First-principles data

Ta4Rh (I4/m), (110) facet, 5.0 Å thick film
functional: r2SCAN+D3(BJ)-ATM
surface energy: 3.73 J/m²

Pu2Pt (Pnma), (010) facet, 8.2 Å thick film
functional: r²SCAN
remark: doubtful: it includes the strain energy of another functional's geometry
surface energy: 0.86 J/m²

Hf2WGa2 (P4/mbm), (100) facet, 6.9 Å thick film
functional: PBEsol
surface energy: 2.39 J/m²

Sc2Cu2Sn (Cmmm), (110) facet, 11.8 Å thick film
functional: SevenNet-0 (machine-learned potential)
surface energy: 1.24 J/m²

Y2CoZn (P4/mmm), (110) facet, 9.6 Å thick film
functional: LDA
remark: doubtful: it includes the strain energy of another functional's geometry
surface energy: 1.24 J/m²

dreyerite (bismuth orthovanadate), (100) facet, 3.7 Å thick film
functional: SG4
remark: doubtful: it includes the strain energy of another functional's geometry
surface energy: 0.34 J/m²

LaTaN2O (Pbcm), (010) facet, 8.4 Å thick film
functional: HSE06
surface energy: 1.38 J/m²

ilmenite zinc tin trioxide, (11-20) facet, 10.6 Å thick film
functional: rigid-ion Morse (force field)
surface energy: 1.88 J/m²

SrGaAlSe4 (P4/nbm), (101) facet, 7.2 Å thick film
functional: PET-OMat-S+D3(BJ) (machine-learned potential)
surface energy: 0.73 J/m²

Y5RhPd4 (P4/mmm), (101) facet, 6.8 Å thick film
functional: vdW-DF3-opt2
remark: doubtful: it includes the strain energy of another functional's geometry
surface energy: 1.56 J/m²

Fe5Co3Pt2 (P4/mmm), (110) facet, 7.7 Å thick film
functional: SevenNet-l3i5 (machine-learned potential)
surface energy: 2.70 J/m²

Sc5Ir4In (P4/mmm), (110) facet, 8.8 Å thick film
functional: HSE06
remark: doubtful: it includes the strain energy of another functional's geometry
surface energy: 1.88 J/m²